Simulation summary

orthorhombic Ti₃Ta₂MoB₄ [Amm2], (013) surface | r²SCAN | surface energy 3.01 J/m²
orthorhombic K₂TiO₃ [Cmcm], (201) surface | r2SCAN+rVV10 | surface energy 0.67 J/m²